Computed values

transition-state theory on rev-vdW-DF2//r2SCAN+rVV10 gives the reaction CH3O3S* + H2O → MeSO3H + OH* at a full inhibitor layer of methanesulfonic acid (bound by MeSO3H + OH* → CH3SO3* + H2O; 3.4 per nm²) on a-SiO₂ with an OH site density of 4.1 sites/nm² (supercell area 1.45 nm², p_gas = 10 Pa) (remark: r2SCAN+rVV10 missed its lab check on layers' densities and losses; one patch of a glass that a learned potential made; the loss may only thin the layer; the slab has a lower form) a log10 of the net rate per site in s⁻¹, ignoring competing reactions (150 °C) of -5.4, a log10 of the net rate per site in s⁻¹, ignoring competing reactions (250 °C) of -4.4, a log10 of the net rate per site in s⁻¹, ignoring competing reactions (350 °C) of -3.7 and a log10 of the net rate per site in s⁻¹, ignoring competing reactions (450 °C) of -3.2.